{"compound": "niobium disulfide", "system": "substitutional arsenic impurity at the sulfur site (AsS) in a sheet, 1 in 24", "method": "GAM", "average DOS within approximately ±0.4 eV of the Fermi level [states/eV per atom]": 0.375}
{"compound": "CdHg3S2SeTe", "space_group": "Amm2", "method": "Stillinger-Weber (force field)", "bulk modulus B [GPa]": 55}
{"compound": "Hg2Zn3SeTe4", "space_group": "R3m", "system": "(11-20) surface, 8.7 Å film", "method": "r²SCAN+SOC", "remark": "doubtful: it includes the strain energy of another functional's geometry", "E_surf [J/m²]": 0.23}
{"compound": "CaMgGa2Al", "space_group": "I-4m2", "system": "(100) surface, 10.6 Å film", "method": "PBEsol", "E_surf [J/m²]": 1.04}
{"compound": "MgLaCuZn", "space_group": "F-43m", "system": "neutral zinc on the magnesium site (ZnMg), 32-atom cell, from the pure elements", "method": "r2SCAN", "defect formation energy [eV]": 0.30}
{"compound": "Ca2ZrSnP4", "space_group": "P2/m", "method": "PBEsol", "computed band-gap energy [eV]": 0.00}
{"compound": "Hf4ZrS10", "space_group": "C2/m", "method": "PET-OMat-S+D3(BJ) (machine-learned potential)", "bulk modulus B [GPa]": 42}
{"compound": "MgZn2N2", "space_group": "P-3m1", "system": "(11-20) surface, 9.9 Å film", "method": "WC", "ionisation energy [eV]": 4.17}